silicon with an initial As concentration of 6×10²⁰ cm⁻³ in the top 22 nm and 3×10¹⁸ cm⁻³ background B, after 0.031 s of diffusion at 1250 °C and 0.5 times the interstitial level / our DFT code (PBEsol) / drive-in length 5.47 nm / sheet resistance R_s 256 Ω/sq / dopant profile abruptness at the junction 0.783 nm/decade / surface concentration of electrically active dopant 20.5 10¹⁹ cm⁻³
20 nm P-doped Si layer (1×10²¹ cm⁻³) on a substrate doped with B (1×10¹⁸ cm⁻³) after annealing at 1170 °C for 0.001 s / our DFT code (PBEsol) / drive-in length 2.36 nm / sheet resistance R_s 246 Ω/sq / dopant profile abruptness at the junction 0.353 nm/decade / surface concentration of electrically active dopant 34.4 10¹⁹ cm⁻³
48 nm of Si with 7×10²⁰ cm⁻³ P on 1×10¹⁷ cm⁻³ In, after 0.001 s at 1250 °C / VASP (LDA) / drive-in length 6.71 nm / sheet resistance R_s 96.8 Ω/sq / dopant profile abruptness at the junction 0.637 nm/decade / surface concentration of electrically active dopant 43.1 10¹⁹ cm⁻³